When Nb randomly substituted for Sc in Al3 Sc1 (Pm-3m) (12.0 defects per 100 lattice sites, i.e. 48% of the Sc sublattice, static lattice, directionally averaged) is calculated with LDA + Kubo-Greenwood on PBEsol geometries, the residual resistivity is 42.0 μΩ cm and the residual resistivity per defect concentration is 3.5 μΩ cm per % of sites.
When Br randomly substituted for Al in Al (Fm-3m) (N_defects/N_sites = 5.8/100, static ions, directional average) is calculated with PBEsol + Kubo-Greenwood (remark: the lattice partly rebuilt itself on relaxing; a cell changed shape, which a film might not allow), the residual resistivity is 23.9 μΩ cm and the residual resistivity per defect concentration is 4.1 μΩ cm per % of sites.
When randomly distributed Pt vacancies in Al2 Pt1 (Fm-3m) (5.8 defects per 100 lattice sites, i.e. 17% of the Pt sublattice, static lattice, directionally averaged) is calculated with LDA + Kubo-Greenwood on PBEsol geometries (remark: spin-orbit coupling, which is left out, would probably raise it), the residual resistivity is 26.9 μΩ cm and the residual resistivity per defect concentration is 4.6 μΩ cm per % of sites.
When Ar randomly substituted for Ir in Ir (Fm-3m) (N_defects/N_sites = 5.8/100, static ions, directional average) is calculated with r2SCAN + Kubo-Greenwood on PBEsol geometries, the residual resistivity is 29.6 μΩ cm and the residual resistivity per defect concentration is 5.1 μΩ cm per % of sites.